| crystal | symmetry | system | method | electronic density of states near the Fermi level (within about 0.4 eV) [states/eV per atom] |
|---|---|---|---|---|
| La₆As₂SbBi₂P | C2/m, no. 12 | - | BEEF-vdW | 0.222 |
| Rh₂Pt | P-3m1, no. 164 | - | LDA | 1.552 |
| Rh₃Cu₄ | I4/mmm, no. 139 | - | rev-vdW-DF2 | 0.990 |
| Ti₆PdSn | Pm-3, no. 200 | V_Sn×, 32 atoms per supercell | OFR2 | 1.299 |